Crystal; System; Theory; Remark; EA [eV]
ordered AlSe0.5S0.5; two-dimensional (2D) nanosheet; DFT-r2SCAN; -; 3.92
Sn3Ge5S4Se4; two-dimensional (2D) nanosheet, isotropic in-plane strain of +3%; DFT (LDA); doubtful; 4.13
Bi3SbSe2Te4; two-dimensional (2D) nanosheet, isotropic in-plane strain of +0.75%; PBE+rVV10L; doubtful; 4.87
GaTe; sheet; HSE06@PBE; -; 3.54
YLuCl6; sheet, +1.5% biaxial strain in its plane; DFT-r2SCAN; -; 2.99
WSSe; two-dimensional (2D) nanosheet; PBEsol+SOC; doubtful; 3.41
MgSn2O3; sheet, +1% uniaxial strain along a shortest lattice vector; DFT-PBE; -; 2.51
GaS; sheet, +1.5% uniaxial strain in its plane, at right angles to a shortest lattice vector, other dimensions held; DFT-PBE; -; 3.61
GeSb2Te4; sheet, +1% uniaxial strain along a shortest lattice vector; DFT-PBE; doubtful; 4.31
Pt3Se4S2; sheet; SCAN; -; 4.42
ordered SnS1.5Se0.5; two-dimensional (2D) nanosheet; HSE06@PBE; doubtful; 5.12
PbI2; two-dimensional (2D) nanosheet; DFT-r2SCAN; -; 3.75
PtTe2; two-dimensional (2D) nanosheet; DFT-PBEsol; -; 4.08
As2O3; two-dimensional (2D) nanosheet; DFT-HSE06; -; 1.29
SnSb2Te4; sheet, +0.8% biaxial strain in its plane; DFT-PBE; -; 4.43
GaSe; two-dimensional (2D) nanosheet, uniaxial strain of +0.5% parallel to the shortest primitive vector; HSE06@PBE; -; 3.49
Mo3WS4Se4; sheet; DFT-HSE06; doubtful; 3.39
GeSe; two-dimensional (2D) nanosheet, uniaxial Δa/a_0 = +2.4% at fixed transverse dimensions, with a the shortest lattice vector; DFT-PBEsol; -; 3.59
HfSnS4; two-dimensional (2D) nanosheet; optB88-vdW; -; 6.62
In2SeS; sheet; DFT-PBE; doubtful; 4.91
GeSb2Se4; two-dimensional (2D) nanosheet; HSE06@PBE; doubtful; 5.37
Mo3S5Te; two-dimensional (2D) nanosheet; DFT-PBE; doubtful; 3.68
WO2; sheet; HSE06@PBE; -; 4.59
HfSeTe; two-dimensional (2D) nanosheet, isotropic in-plane strain of +1.2%; HSE03; -; 4.67